Computed values

| compound | space group | system | theory | remark | result |
|---|---|---|---|---|---|
| Sn3AsTe2 | I4/mmm, no. 139 | - | r2SCAN-L | doubtful: it includes the strain energy of another functional's geometry | formation energy -0.13 eV/atom |
| Fe4Pt3Ni | P4/mmm, no. 123 | - | DFT (r2SCAN) | - | bulk modulus 208 GPa |
| Zn3Se2Te | P6_3mc, no. 186 | (10-10) face, film thickness 10.6 Å | DFT-PBEsol | - | surface energy 0.29 J/m2 |
| CdHgZn2Se4 | P1, no. 1 | In_Zn (site 2 of 2), sublattice concentration 1/8 | optPBE-vdW | doubtful: it includes the strain energy of another functional's geometry | substitution energy 0.71 eV |
| V3Te2 | I4/mmm, no. 139 | neutral Vac_V (9-fold site), calculated in a cell of 25 atoms | vdW-DF2 | - | density of states within about 0.4 eV of the Fermi level 0.799 states/eV per atom |
| RuCd2C6N6 | P-31m, no. 162 | As_N, sublattice concentration 1/18 | DFT-PBEsol | doubtful: the cell isn't fully relaxed | substitution energy 3.26 eV |
| Mg2CdZn2Se5 | Imm2, no. 44 | (100) face, film thickness 6.2 Å | DFT-PBEsol | - | surface energy 0.45 J/m2 |
| PtPdTe2Se2 | Pc, no. 7 | neutral Pd_Te (next to 1 Pd, 2 Pt and 1 Se), 24-atom cell, μi = μi(pure element) | DFT (LDA) | doubtful: it includes the strain energy of another functional's geometry | formation energy 1.51 eV |
| Ti2NbCN2 | I4mm | (100) surface, 4.6 Å film | DFT-PBEsol | - | surface energy 3.23 J/m2 |
| Ga3AlP2As2 | Pm, no. 6 | - | optB88-vdW | - | calculated widest gap near the Fermi level 1.263 eV; calculated gap between filled and empty levels 1.263 eV |
| Sc4RhGa3 | - | (110) film, ~9 Å thick, outermost Ga replaced by In | HSE12s | - | calculated band gap 0.00 eV |
| NaLiBeGeSe4 | I-4 | - | DFT (r2SCAN) | - | elastic constant C44 24.34 GPa; highest zone-centre vibration of the computed cell 469.4 cm⁻¹; Poisson's ratio (Hill average) 0.329; longitudinal speed of sound in a polycrystal 3.880 km/s; transverse speed of sound in a polycrystal 1.960 km/s; elastic Debye temperature 229.8 K |
| La3Ni3Ge2 | - | (001) film, about 8 Å thick (on the ordered crystal's own axes), with Sc for the outermost La | DFT (r2SCAN) | - | work function 4.27 eV |
| Cu5Al2Si | I4/mmm, no. 139 | (100) face, film thickness 3.8 Å | hybrid DFT (HSE06) | doubtful: it includes the strain energy of another functional's geometry | surface energy 1.27 J/m2 |
| V3Ir4Al8 | Pm-3m, no. 221 | neutral Al_i, calculated in a cell of 30 atoms | DFT (r2SCAN) | - | largest shift of a host atom 0.145 Å |
| Cu5P2 | Ibam, no. 72 | - | DFT-PBEsol | - | formation energy -0.06 eV/atom |
| Cs2ThI6 | P-3m1, no. 164 | - | DFT-PBEsol | - | bulk modulus 10 GPa |
| MgY2Te4 | C2/m, no. 12 | - | DFT-PBEsol | without LO-TO splitting | highest zone-center phonon 240 cm-1 |
| SO3 | P21/c | H substituting for O (site 1 of 3), 1 in 24 | HISS | - | calculated widest gap near the Fermi level 3.784 eV; calculated gap between filled and empty levels 3.537 eV; net spin moment of the cell 1 μB; largest spin moment on one atom 0.196 μB |
| Sc5AlN6 | Cmmm, no. 65 | (010) face, film thickness 6.6 Å | DFT-PBEsol | - | calculated smallest direct gap 0.451 eV |
| HfZrIn2N4 | Imma, no. 74 | - | optB88-vdW | - | density of states within about 0.4 eV of the Fermi level 0.192 states/eV per atom |
| Zn2Cr3AlSe8 | R-3m, no. 166 | neutral Cu_i, calculated in a cell of 28 atoms | DFT (r2SCAN) | - | net spin moment of the cell 18.93 μB; largest spin moment on one atom 3.169 μB |
| Ca8RhAg2 | C2/m | - | DFT (r2SCAN) | - | density of states within about 0.4 eV of the Fermi level 0.814 states/eV per atom |
| IrB | P-6m2 | - | optB86b-vdW | - | density of states within about 0.2 eV of the Fermi level 0.404 states/eV per atom; mean Fermi velocity 4.193 10⁵ m/s |